{"formula": "In3AuCo", "sg": "P3m1, #156", "xc": "PBEsol+DMFT", "largest persistent d-electron local moment in the paramagnet [μB]": 0.187, "largest instantaneous d-shell moment m_inst [μB]": 1.399, "m*/m_band": 1.336}